DFT results

adsorbate-free W (110) facet, surface W atom (bonded to 10 W, and to O of the adsorbate; level with the adsorbate-free surface's top heavy atom; one of 2 alike) beside reacted SOCl2 (split into S (on W), O (on W) and 2 × Cl (on W)), areal coverage of 0.88 per square nanometer; RPBE ΔSCF on r2SCAN+rVV10 geometries (remark: its lab check passed, but had no case like this; other products may be lower); binding energy of the W 4f7/2 photoemission line (zero at the Fermi level, calibrated using one measured line) 31.33 eV; XPS chemical shift of W 4f7/2 from the substrate component -0.06 eV